Calculated properties

Compound  Symmetry  System  Functional  Result
AuFe$_2$Pd$_3$  P4/mmm  (110)-oriented surface, 5.8 Å film  r²SCAN  largest spin moment on one atom 3.475 μB
Ca4AuZn  P4/mmm  -  GGA-PBEsol  elastic constant C33 43.33 GPa; elastic constant C44 15.48 GPa; Poisson's ratio (Hill average) 0.273; longitudinal speed of sound in a polycrystal 3.518 km/s; transverse speed of sound in a polycrystal 1.965 km/s; elastic Debye temperature 212.6 K